Calculations on SnMnRb₂Se₂S₂ (P4̄2₁m, tetragonal) with r2SCAN+rVV10 yield a magnetization M of 0.0 μB/atom. Calculations on Mn₃(PO₄)₂ (trimanganese bis(orthophosphate)) (P2₁/c, monoclinic) with r2SCAN+U yield a magnetization M of 0.0 μB/atom. Calculations on calcium lead magnesium oxide (CaPb₂MgO₆) (R3, rhombohedral) with r²SCAN yield a magnetization M of 0.0 μB/atom. Calculations on MoLaSbO₆ (P2₁/c, monoclinic) with r²SCAN yield a magnetization M of 0.0 μB/atom.